Computed values

tetragonal LiOsSi (space group P4/nmm) | DFT (r2SCAN) | total magnetic moment per atom 0.00 μ_B/atom
CoBeSi (space group Imm2) | DFT (r2SCAN) | shear modulus 128 GPa | modulus of elasticity in tension 315 GPa
MgOs2Si (space group Fm-3m) | DFT (PBE) | total magnetic moment per atom 0.00 μ_B/atom
OsRhSb5Se (space group P1) | hybrid DFT (HSE06) | calculated direct gap E_g^dir 0.32 eV